| crystal | case | method | remark | result |
|---|---|---|---|---|
| Zn2SnO4 (P4122) with In at 3.12% of the Zn positions and a dopant density of 7.7×10^20 cm^-3 | r2SCAN cell dimensions of the dopant-free crystal, periodic neutral dopants on 6-coordinate sites with O ligands, local point group 2, spin-orbit effects excluded | TASK on r2SCAN geometries | not checked against measurements; another form is close in energy, and other methods may prefer it | root-mean-square matrix element for electron scattering by dopants, multiplied by the cell volume, at wavevector transfer 0.63 Å⁻¹ and 1.11 eV from the band edge 75 eV Å³ |
| 2H-phase MoS2 (P63/mmc) with 1% O-for-S substitution (dopant concentration 3.7×10²⁰ cm⁻³) | bulk layered compound, periodic impurities in the neutral charge state, lattice vectors from r2SCAN+rVV10 before doping, SOC off | r2SCAN on r2SCAN+rVV10 geometries | not checked against measurements | root-mean-square matrix element for electron scattering by dopants, multiplied by the cell volume, at wavevector transfer 0.79 Å⁻¹ and 0.01 eV from the band edge 6 eV Å³ |
| P-substituted GaN (P63mc, N-site dopant fraction 1.39%, dopant density 6.1×10²⁰ cm⁻³) | periodically doped with neutral impurities, r2SCAN cell parameters from before doping, excluding SOC | TASK on r2SCAN geometries | not checked against measurements | root-mean-square matrix element for electron scattering by dopants, multiplied by the cell volume, at wavevector transfer 0.40 Å⁻¹ and 0.65 eV from the band edge 27 eV Å³ |
| α-Ga2O3 (R-3c) doped with Hf on 6.25% of the Ga sites (2.6×10²¹ cm⁻³) | periodically doped with neutral impurities, r2SCAN cell parameters from before doping, excluding SOC | r²SCAN | not checked against measurements | root-mean-square matrix element for electron scattering by dopants, multiplied by the cell volume, at wavevector transfer 0.86 Å⁻¹ and 1.91 eV from the band edge 20 eV Å³ |
| P-4m2 phase of Si3Ge with bismuth substituted for 1.56% of its germanium atoms (1.9×10²⁰ dopants per cm³) | ordered alloy, periodic dopants in charge state q = 0, undoped lattice parameters from r2SCAN, w/o SOC | r²SCAN | not checked against measurements | root-mean-square matrix element for electron scattering by dopants, multiplied by the cell volume, at wavevector transfer 0.40 Å⁻¹ and 0.20 eV from the band edge 88 eV Å³ |
| InAlP2 (P-4m2) with 1.56% of the P sites occupied by Te (3.4×10²⁰ cm⁻³) | ordered alloy, periodic dopants in charge state q = 0, undoped lattice parameters from r2SCAN, w/o SOC | TASK on r2SCAN geometries | not checked against measurements | root-mean-square matrix element for electron scattering by dopants, multiplied by the cell volume, at wavevector transfer 1.11 Å⁻¹ and 0.14 eV from the band edge 120 eV Å³ |
| ZnS in the cubic F-43m structure with 1.56% of the S atoms replaced by I (4.0×10²⁰ cm⁻³) | periodically doped with neutral impurities, r2SCAN cell parameters from before doping, excluding SOC | LAK on r2SCAN geometries | not checked against measurements | root-mean-square matrix element for electron scattering by dopants, multiplied by the cell volume, at wavevector transfer 0.51 Å⁻¹ and 0.81 eV from the band edge 59 eV Å³ |
| rutile GeO2 (P42/mnm) doped with Ce on 2.08% of the Ge sites (7.5×10²⁰ cm⁻³) | neutral dopants in periodic images, cell of undoped host at r2SCAN, D2h, no SOC | LAK on r2SCAN geometries | not checked against measurements; another form is close in energy, and other methods may prefer it | root-mean-square matrix element for electron scattering by dopants, multiplied by the cell volume, at wavevector transfer 0.62 Å⁻¹ and 1.07 eV from the band edge 39 eV Å³ |
| 2H-phase WS2 (P63/mmc) with 2.08% Se-for-S substitution (dopant concentration 7.7×10²⁰ cm⁻³) | bulk layered compound, periodic impurities in the neutral charge state, lattice vectors from r2SCAN+rVV10 before doping, SOC off | HSE06 on r2SCAN+rVV10 geometries | not checked against measurements | root-mean-square matrix element for electron scattering by dopants, multiplied by the cell volume, at wavevector transfer 0.66 Å⁻¹ and 0.00 eV from the band edge 7 eV Å³ |
| rutile GeO2 (P42/mnm) with Sb on 4.17% of the Ge sites (1.5×10²¹ cm⁻³) | periodic array of neutral dopants, at the undoped r2SCAN lattice, no spin-orbit coupling | r²SCAN | not checked against measurements | root-mean-square matrix element for electron scattering by dopants, multiplied by the cell volume, at wavevector transfer 0.73 Å⁻¹ and 1.54 eV from the band edge 87 eV Å³ |
| InP:Sc (F-43m, [Sc] = 1.2×10²¹ cm⁻³, 6.25% of the In sublattice) | periodically repeated neutral impurity, at the pure host's r2SCAN+rVV10 lattice constants, SOC not included | TASK on r2SCAN geometries | not checked against measurements | root-mean-square matrix element for electron scattering by dopants, multiplied by the cell volume, at wavevector transfer 1.07 Å⁻¹ and 0.81 eV from the band edge 76 eV Å³ |
| As-substituted InGaZnO4 (R3m, 11.1% of the Zn sublattice, 1.4×10²¹ cm⁻³) | crystal with separate Ga and Zn layers, periodic neutral impurities, cell held at the host r2SCAN lattice, point group 1 at the dopant, SOC neglected | LAK on r2SCAN geometries | not checked against measurements; another form is close in energy, and other methods may prefer it | root-mean-square matrix element for electron scattering by dopants, multiplied by the cell volume, at wavevector transfer 0.73 Å⁻¹ and 1.51 eV from the band edge 91 eV Å³ |
| Zn2SnO4 (P4122) with 6.25% Ce substitution for Zn (1.5×10²¹ cm⁻³) | r2SCAN cell dimensions of the dopant-free crystal, periodic neutral dopants on 4-coordinate sites with O ligands, local point group 2, spin-orbit effects excluded | TASK on r2SCAN geometries | not checked against measurements | root-mean-square matrix element for electron scattering by dopants, multiplied by the cell volume, at wavevector transfer 0.81 Å⁻¹ and 1.69 eV from the band edge 11 eV Å³ |
| cubic SrTiO3 (Pm-3m) doped with Ce on 6.25% of the Sr sites (1.0×10²¹ cm⁻³) | periodically doped with neutral impurities, r2SCAN cell parameters from before doping, excluding SOC | r²SCAN | not checked against measurements; forms that distort the whole host were lower | root-mean-square matrix element for electron scattering by dopants, multiplied by the cell volume, at wavevector transfer 0.80 Å⁻¹ and 0.09 eV from the band edge 11 eV Å³ |
| BP (F-43m) with C on 1.56% of the B sites (6.7×10²⁰ cm⁻³) | periodic array of neutral dopants, at the undoped r2SCAN lattice, no spin-orbit coupling | r²SCAN | not checked against measurements | root-mean-square matrix element for electron scattering by dopants, multiplied by the cell volume, at wavevector transfer 0.69 Å⁻¹ and 0.04 eV from the band edge 64 eV Å³ |
| Zn2SnO4 (P4122) with 6.25% Ti substitution for Zn (1.5×10²¹ cm⁻³) | r2SCAN cell dimensions of the dopant-free crystal, periodic neutral dopants on 6-coordinate sites with O ligands, local point group 2, spin-orbit effects excluded | r²SCAN | not checked against measurements | root-mean-square matrix element for electron scattering by dopants, multiplied by the cell volume, at wavevector transfer 0.81 Å⁻¹ and 1.69 eV from the band edge 13 eV Å³ |
| GaN:Ti (P63mc, [Ti] = 2.7×10²¹ cm⁻³, 6.25% of Ga sites) | neutral dopants repeated periodically, r2SCAN lattice constants of the undoped host, site symmetry m (Cs), SOC neglected | TASK on r2SCAN geometries | not checked against measurements; another form is close in energy, and other methods may prefer it; dopant states pin the Fermi level, so the carrier count is an estimate | root-mean-square matrix element for electron scattering by dopants, multiplied by the cell volume, at wavevector transfer 0.61 Å⁻¹ and 1.21 eV from the band edge 37 eV Å³ |
| InSb (F-43m) with Ga on 3.12% of the In sites (4.5×10²⁰ cm⁻³) | periodic array of neutral dopants, at the undoped r2SCAN+rVV10 lattice, no spin-orbit coupling | r²SCAN | not checked against measurements | root-mean-square matrix element for electron scattering by dopants, multiplied by the cell volume, at wavevector transfer 0.83 Å⁻¹ and 0.74 eV from the band edge 85 eV Å³ |
| Te-substituted BP (F-43m, 1.56% Te occupancy on the P site, 6.7×10²⁰ cm⁻³) | periodically doped with neutral impurities, r2SCAN cell parameters from before doping, excluding SOC | HSE06 on r2SCAN geometries | not checked against measurements | root-mean-square matrix element for electron scattering by dopants, multiplied by the cell volume, at wavevector transfer 0.69 Å⁻¹ and 0.04 eV from the band edge 27 eV Å³ |
| 2H-phase WSe2 (P63/mmc) with 1% F-for-Se substitution (dopant concentration 3.2×10²⁰ cm⁻³) | bulk van der Waals crystal, ordered neutral dopants, lattice fixed at undoped-host r2SCAN+rVV10 values, m (Cs) site, without spin-orbit coupling | r2SCAN on r2SCAN+rVV10 geometries | not checked against measurements; another form is close in energy, and other methods may prefer it | root-mean-square matrix element for electron scattering by dopants, multiplied by the cell volume, at wavevector transfer 0.76 Å⁻¹ and 0.01 eV from the band edge 40 eV Å³ |
| MgZnO2 (Pmc21) with 6.25% of the Zn sites occupied by In (1.3×10²¹ cm⁻³) | ordered alloy, periodic dopants in charge state q = 0, undoped lattice parameters from r2SCAN, w/o SOC | TASK on r2SCAN geometries | not checked against measurements | root-mean-square matrix element for electron scattering by dopants, multiplied by the cell volume, at wavevector transfer 0.74 Å⁻¹ and 1.26 eV from the band edge 220 eV Å³ |
| GaN:Hf (P63mc, [Hf] = 2.7×10²¹ cm⁻³, 6.25% of Ga sites) | periodically doped with neutral impurities, r2SCAN cell parameters from before doping, excluding SOC | r²SCAN | not checked against measurements | root-mean-square matrix element for electron scattering by dopants, multiplied by the cell volume, at wavevector transfer 0.61 Å⁻¹ and 1.21 eV from the band edge 27 eV Å³ |
| 2H-phase WSe2 (P63/mmc) with 2.08% S-for-Se substitution (dopant concentration 6.7×10²⁰ cm⁻³) | bulk layered compound, periodic impurities in the neutral charge state, lattice vectors from r2SCAN+rVV10 before doping, SOC off | HSE06 on r2SCAN+rVV10 geometries | not checked against measurements | root-mean-square matrix element for electron scattering by dopants, multiplied by the cell volume, at wavevector transfer 0.64 Å⁻¹ and 0.01 eV from the band edge 6 eV Å³ |
| antimony-doped diamond (Fd-3m, 0.781% of C sites substituted, 1.4×10²¹ cm⁻³) | periodically doped with neutral impurities, r2SCAN cell parameters from before doping, excluding SOC | r²SCAN | not checked against measurements | root-mean-square matrix element for electron scattering by dopants, multiplied by the cell volume, at wavevector transfer 0.88 Å⁻¹ and 0.00 eV from the band edge 51 eV Å³ |